{"formula": "CsMo(SO4)2", "sg": "P-3", "xc": "r2SCAN+U shifted to the HSE06 gap", "ordinary index n_o at 589 nm (E ⊥ c)": 1.69, "refractive index n in the crystallographic c direction at λ = 589 nm": 1.70}
{"formula": "AgCd3PS6", "sg": "Cc, no. 9", "xc": "r2SCAN meta-GGA", "normalized first moment of the occupied S 3p projected density of states about the VBM [eV]": -2.54}
{"formula": "Mg3In", "sg": "P6_3/mmc, no. 194", "xc": "r2SCAN meta-GGA", "interband imaginary permittivity ε″ at 3 eV": 5.4, "interband imaginary permittivity ε″ at 5 eV": 0.90}
{"formula": "PtTeCl2", "sg": "P21/m", "xc": "r2SCAN+rVV10", "calculated lowest direct bandgap [eV]": 1.91, "calculated fundamental gap including spin–orbit effects [eV]": 1.58}
{"formula": "magnesium nitrate (Mg(NO3)2)", "sg": "Pa-3, no. 205", "xc": "r2SCAN meta-GGA", "r2SCAN-calculated gap in the absence of spin-orbit effects [eV]": 4.42}
{"formula": "RbCu2VS4", "sg": "Ama2, no. 40", "xc": "r2SCAN meta-GGA", "shear modulus [GPa]": 12.8, "modulus of elasticity in tension [GPa]": 32.9, "Poisson's ratio": 0.28, "density [g cm⁻³]": 3.54, "bulk modulus of elasticity [GPa]": 23.5, "elastic anisotropy index Aᵁ": 2.0}
{"formula": "1T-Li2MnO2", "xc": "r2SCAN+U shifted to the HSE06 gap", "RI (long-wavelength limit)": 1.82, "ε_inf": 3.32, "589 nm refractive index": 1.85, "long-wavelength birefringence": 0.010, "birefringence Δn at 589 nm": 0.012, "V_d": 38}
{"formula": "LaAu2InGa", "sg": "P4/nmm, no. 129", "xc": "r2SCAN meta-GGA", "DOS(E_F) (with SOC) [per eV per atom]": 0.54}
{"formula": "RbAgB2Br8", "sg": "R-3", "xc": "r2SCAN+rVV10 shifted to the HSE06 gap", "direct absorption onset at α = 1 μm⁻¹ [eV]": 5.09, "calculated E_onset − E_g [eV]": 0.37, "direct absorption onset at α = 10 μm⁻¹ [eV]": 5.58, "589 nm absorption coefficient due to k-conserving transitions [per μm]": 0.00, "theoretical maximum power conversion efficiency of a 0.5 μm thick solar cell from direct absorption [%]": 0.0}
{"formula": "K2FeGeTe4", "sg": "I-42m", "xc": "r2SCAN with spin–orbit coupling", "μ_orb of Fe (spins ∥ c) [μ_B]": 0.064, "orbital moment μ_L of Fe with magnetisation parallel to [1 −1 0] [μ_B]": 0.098}
{"formula": "tricopper antimonide (Cu3Sb)", "sg": "P6_3/mmc, no. 194", "xc": "r2SCAN meta-GGA", "CIE L*": 86, "a* value": 0.00, "yellowness (b*)": 9, "CIE 1976 a,b chroma": 9}
{"formula": "InSbCl6", "sg": "P3, no. 143", "xc": "r2SCAN+rVV10", "in-plane electron effective mass m*_ab [mₑ]": 0.90, "m_e* along c [mₑ]": 0.77}
{"formula": "lithium tartrate (C4H4Li2O6)", "sg": "Cc, no. 9", "xc": "r2SCAN+rVV10", "density-of-states mass of conduction electrons [mₑ]": 6.8, "N_C (300 K) [cm⁻³]": 4.4e+20, "E_CB2 − E_CB1 [eV]": 0.11, "hole effective mass m_p* [mₑ]": 13, "hole DOS effective mass [mₑ]": 15, "N_V (300 K) [cm⁻³]": 1.4e+21}
{"formula": "Ba3Al2ThO8", "sg": "P-3m1", "xc": "r2SCAN shifted to the HSE06 gap", "ordinary index n_o at 589 nm (E ⊥ c)": 1.86, "refractive index n in the crystallographic c direction at λ = 589 nm": 1.92}
{"formula": "BiAl2BO6", "sg": "C2/c, no. 15", "xc": "r2SCAN meta-GGA", "energy separation ΔE to the next valence band [eV]": 0.20}
{"formula": "Rb3Bi2Br9", "sg": "P2_1/c, no. 14", "xc": "r2SCAN+rVV10", "occupation n_4p per Rb atom": 6.0, "normalized first moment of the occupied Rb 4p projected density of states about the VBM [eV]": -9.36, "occupation n_6s per Bi atom": 2.0, "normalized first moment of the occupied Bi 6s projected density of states about the VBM [eV]": -9.39, "occupation n_6p per Bi atom": 2.0, "occupation n_4p per Br atom": 5.5}